DFT results

Cs2Te3 [Cmc21], under +2.25% shear between [100] and [010] | DFT-PBEsol | hole effective mass mh* harmonically averaged over directions: 0.551 m₀ | total energy per atom referenced to zero strain: 0.564 meV per atom | τ_shear: 0.192 GPa
TiTaCoAl [Pmmm] | DFT (r2SCAN) | DOS within ~0.2 eV of EF: 1.016 states/eV per atom | average Fermi velocity: 3.433 10⁵ m/s
W2Mo2Ge3Si5 [Amm2] | DFT-PBEsol | formation energy: -0.35 eV per atom
1T-CrTe2 [P-3m1] | hybrid DFT (HSE06) | computed band gap Eg: 0.00 eV
SnPbTe2 [Pmn21] | rev-vdW-DF2 | computed direct band gap: 0.387 eV
Bi2O2Te [I4/mmm] | DFT (r2SCAN) | volume per atom: 20.4 Å³ per atom
Ag2Cd [Immm], +1.2% biaxial strain in the (001) plane | PET-OMat-S (machine-learned potential) | volume per atom: 19.1 Å³ per atom
GaSb | MS2 | volume per atom: 28.5 Å³ per atom